Computed values

In₄AlN₂As₃ [Cm, #8], Sn_{In} (next to 4 As), 1 of 12 replaced by r2SCAN meta-GGA => substitution energy E_sub 0.39 eV
alpha-MnMoO4 [C2/m], Ga substituting for Mn (site 2 of 2), 1 in 4 by r2SCAN meta-GGA (remark: not the ground state) => substitution energy E_sub 1.93 eV
Hf₂Zr₂NbS₁₀ [P3m1, #156], Se_{S} (site 4 of 10), 1 of 30 replaced by r2SCAN meta-GGA (remark: doubtful: it includes the strain energy of another functional's geometry) => substitution energy E_sub 0.43 eV
Mg₅Pd₆Sn [P2/m, #10], Au_{Pd} (next to 7 Mg, 6 Pd and 1 Sn), 1 of 12 replaced by WC (remark: doubtful: it includes the strain energy of another functional's geometry) => substitution energy E_sub 0.26 eV